Computed values

pristine surface of amorphous InGaZnO4, C atom (bonded to 3 H and C; one of 2 alike) of intact adsorbed iPrOH, surface concentration Γ = 0.86 nm⁻² by HSE06 ΔSCF on r²SCAN+rVV10 geometries (remark: not checked against measurements; one small patch, and a learned potential made the glass) -> core-level C 1s binding-energy shift relative to C bonded to 3 H and C in gaseous iPrOH, a mean over 2 such atoms 0.04 eV
amorphous carbon hydrogenated to 36 at.% H (model composition C96H54), reaction C=C + HBr → C(Br)-CH of one molecule with one C=C bond, at one 1.35 Å bond picked for a low transition state, with the attacked C bonded to 1 H and 2 C, and the double bond's other C to 1 H and 2 C at angles of 118° and 125° to the bond by r²SCAN+rVV10 (remark: the glass is a bond-switching model) -> zero-point energy correction to the reaction energy (relative to the free gas and the empty glass) 0.18 eV
aqueous etch step in which water, assisted by NH3, cleaves the Si-Si bond of the Si cluster model SiF3-SiH3, microsolvated by 3 extra waters, 1 mol/L etchant, associative route, not the most favorable path found by r²SCAN-D4/SMD//B3LYP-D4 (remark: this method missed its lab check) -> activation free energy at 25 °C (largest rise from the reactants or any earlier minimum) 77.6 kJ/mol
Ru(0001), with a quarter layer of O in hcp hollows (2×2), band of the antisymmetric Ru-O stretch of O bonded to Hf and three Ru (2 modes per cell) at the reacting site after the step Hf(NMe2)4 → Hf(NMe2)3* + NMe2*, 1.0 nm² cell by PBEsol (remark: the product may have lower forms) -> bond length averaged over the stretching bonds 2.081 angstrom